Computed values

At the scalar-relativistic CCSD(T) level, an isolated pair of neutral Mg and Ru atoms (lowest electronic state found, relative to the separate atoms) (remark: not checked against measurements) shows an interaction energy at a separation of 1.3 Å of 24.19 eV, an interaction energy at a separation of 1.4 Å of 15.97 eV, an interaction energy at a separation of 1.5 Å of 10.27 eV, an interaction energy at a separation of 1.6 Å of 6.566 eV, an interaction energy at a separation of 1.8 Å of 2.417 eV and an interaction energy at a separation of 2.2 Å of -0.186 eV.
At the r²SCAN level, the fluorine interstitial in 3C-silicon carbide (space group F-43m) (in the q = -1 charge state) shows an isotropic on-site force constant of F of 14.8 eV/Å².
According to ωB97M-V//ωB97X-D3(BJ), the reaction HfBr<sub>2</sub>(g) + e⁻ → HfBr⁺(g) + Br(g) + 2e⁻ (remark: not checked against measurements; spin-contaminated) has a thermodynamic threshold energy at 0 K of 11.45 eV.
According to r2SCAN + Boltzmann transport, C54 TiSi2(001) with 3.8 O atoms per nm², deposited at random and annealed (mean of 2 samples, 157 Å² surface cell, with a the shortest axis and c the longest) (remark: this method missed its lab check on pure metals; the bare face reconstructs in this cell) has a fraction of drift momentum lost in surface scattering, 1 - p (0 if specular) of 0.748, a thickness-normalized surface resistivity contribution, Δρ·t per surface, thick film, current-direction average of 12.28 μΩ cm nm, a resistivity size-effect coefficient per surface, Δρ × t, thick-film limit, transport along [100] of 13.33 μΩ cm nm and a resistivity size-effect coefficient per surface, Δρ × t, thick-film limit, transport along [010] of 11.23 μΩ cm nm.
At the r²SCAN level, a single H substituting for one O in amorphous Ga–Zn oxide of composition Ga:Zn = 5:1 (total charge -1, r(Ga–H) = 1.58 Å, r(H···O) = 2.60 Å to the nearest O) (remark: a learned potential made the glass; this method's wavenumbers just missed their lab check) shows a highest harmonic vibrational frequency of H of 1882 cm^-1 and a Bader charge of the hydrogen atom of -0.44 e.
At the ωB97M-V//ωB97X-D3(BJ) level, gaseous TaS (name: tantalum monosulfide) (remark: not checked against measurements; includes a large, rough spin-orbit shift; spin-contaminated) shows a VDE (anion) of 1.29 eV.
According to binary-encounter-Bethe (BEB) theory on Hartree-Fock orbitals with an ωB97M-V threshold, gaseous GaH2 (name: gallium dihydride) (remark: not checked against measurements) has a total electron impact ionisation cross-section at 50 eV of 4.34 Å², a total electron impact ionisation cross-section at 70 eV of 4.36 Å², a total electron impact ionisation cross-section at 100 eV of 4.10 Å², a total electron impact ionisation cross-section at 200 eV of 3.22 Å², a total electron impact ionisation cross-section at 500 eV of 2.01 Å² and a total electron impact ionisation cross-section at 1000 eV of 1.29 Å².
At the optB88-vdW//r2SCAN+rVV10 level, tetrakis(ethylmethylamido)hafnium adsorbed on a full inhibitor layer of trimethoxy(propyl)silane (bound by Si(nPr)(OMe)3 → SiC6H15O3* + ½ H2; 1.9 per nm²) on clean Ru(0001) (surface cell area 1.57 nm²) (remark: not checked against measurements) shows an E<sub>ads</sub> of the molecule (negative = bound) of -1.15 eV.